| Compound | Space group | Method | DOS at EF with SOC [per eV per atom] |
|---|---|---|---|
| Bi | C2/m | r2SCAN+rVV10 | 0.48 |
| ZnRu2Sb | Fm-3m | r2SCAN | 0.31 |
| Sc3FeAl3Sn2 | P-62m | r2SCAN | 0.12 |
| SnPd14Mn | P4/mmm | r2SCAN | 1.00 |
| Y2SbTe | R-3m | r2SCAN+rVV10 | 0.39 |
| Au2IrSc4 | R-3m | r2SCAN | 0.74 |
| IrYbSr2O6 | P21/c | r2SCAN | 0.23 |
| TlNi2Y | Pmma | r2SCAN | 0.69 |